Simulation summary

Within r2SCAN meta-GGA, the Hᵢ-W_Hf associate in m-HfO₂ (charge 0, C1 symmetry, local vibrational mode: the 2nd highest of 3, a bend or wag of H across its bond to W) is found to have a share of the mode's kinetic energy (on the defect's H) of 0.96.
Within r2SCAN meta-GGA, the Hᵢ-Hᵢ associate in cubic Sc₂O₃ [Ia3̄] (charge 0, C1 symmetry, local vibrational mode: the 3rd highest of 4, mainly a rattling of the whole H2 molecule) (remark: the structure may be metastable in r2SCAN) is found to have a share of the mode's kinetic energy (on one of the defect's two H) of 0.54, a share of the mode's kinetic energy (on the other of the defect's two H) of 0.40 and an angle of the motion from a ⟨110⟩ direction (for one of the defect's two H) of 24 degrees.
N on O's site next to S on O's site in wurtzite ZnO [P63mc] (charge -1, C1 symmetry, local vibrational mode: the 3rd highest of 4) was studied in r2SCAN meta-GGA, where its share of the mode's kinetic energy (on the defect's N) equals 0.81, its share of the mode's kinetic energy (on a Zn 1.91 Å from the defect's N) equals 0.04, its share of the mode's kinetic energy (on a Zn 1.90 Å from the defect's N) equals 0.02 and its angle of the motion from the c axis (for the defect's N) equals 23 degrees.
The Si_In-O_P associate in zinc blende InP (charge 0, Cs symmetry, local vibrational mode: the highest of 8, mainly a stretch of Si-O) was studied in r2SCAN meta-GGA, where its share of the mode's kinetic energy (on the defect's O) equals 0.63, its share of the mode's kinetic energy (on the defect's Si) equals 0.37 and its angle of the motion from a ⟨111⟩ direction (for the defect's O) equals 15 degrees.